Q: What does DFT-r2SCAN give for the (011) surface plane of ordered FeGa$_{0.5}$Al$_{0.5}$ (Pmmm, #47)?
A: The E$_{ad}$ (intact H$_{2}$O, r2SCAN) is -0.39 eV.

Task: estimate the DFT-r2SCAN result for the (010) surface plane of In2 Lu1 (Cmmm, #65).
Answer: E$_{ad}$ (intact H$_{2}$O, r2SCAN) -0.97 eV

Task: estimate the DFT-r2SCAN result for the (301) surface plane of Ir4 Ni5 (I4/mmm, #139).
Answer: E$_{ad}$ (intact H$_{2}$O, r2SCAN) -0.57 eV

Q: What does DFT-r2SCAN give for the (110) surface plane of Hf5 Se4 (I4/m, #87)?
A: The E$_{ad}$ (intact H$_{2}$O, r2SCAN) is -0.71 eV.

Task: estimate the DFT-r2SCAN result for the (001) surface plane of Ga2 Mn1 (P4/mmm, #123).
Answer: E$_{ad}$ (intact H$_{2}$O, r2SCAN) -0.36 eV

Q: What does DFT-r2SCAN give for the (100) surface plane of Mg1 Zr3 (Pm$\bar{3}$m, #221)?
A: The E$_{ad}$ (intact H$_{2}$O, r2SCAN) is -0.85 eV.

Q: What does DFT-r2SCAN give for the (11-2) surface of Rh7Sn3 (C2/m)?
A: The E$_{ad}$ (intact H$_{2}$O, r2SCAN) is -0.46 eV.

Q: What does DFT-r2SCAN give for the (001) surface plane of N1 Ta2 Zr1 (P4/nmm, #129)?
A: The E$_{ad}$ (intact H$_{2}$O, r2SCAN) is -0.69 eV.

Task: estimate the DFT-r2SCAN result for the (110) surface plane of ordered Hf$_{0.5}$Zr$_{0.5}$Ru (Fm$\bar{3}$m, #225).
Answer: E$_{ad}$ (intact H$_{2}$O, r2SCAN) -0.92 eV

Q: What does DFT-r2SCAN give for the (10$\bar{1}$0) surface plane of Al1 N1 V2 (P6$_{3}$/mmc, #194)?
A: The E$_{ad}$ (intact H$_{2}$O, r2SCAN) is -0.68 eV.

Task: estimate the DFT-r2SCAN result for the (110) surface plane of Fe1 Sn2 (I4/mcm, #140).
Answer: E$_{ad}$ (intact H$_{2}$O, r2SCAN) -0.22 eV

Task: estimate the DFT-r2SCAN result for the (001) surface plane of Ni6 Ti1 W1 (Pmm2, #25).
Answer: E$_{ad}$ (intact H$_{2}$O, r2SCAN) -0.56 eV

Task: estimate the DFT-r2SCAN result for the (010) surface plane of Au1 Cu2 (Cmcm, #63).
Answer: E$_{ad}$ (intact H$_{2}$O, r2SCAN) -0.32 eV

Task: estimate the DFT-r2SCAN result for the (001) surface of Sc3PTe3 (P21/m).
Answer: E$_{ad}$ (intact H$_{2}$O, r2SCAN) -0.86 eV

Task: estimate the DFT-r2SCAN result for the (011) surface plane of modderite (CoAs).
Answer: E$_{ad}$ (intact H$_{2}$O, r2SCAN) -0.33 eV

Q: What does DFT-r2SCAN give for the (001) surface plane of Al2 Au1 Ba1 Ge1 (I4mm, #107)?
A: The E$_{ad}$ (intact H$_{2}$O, r2SCAN) is -0.83 eV.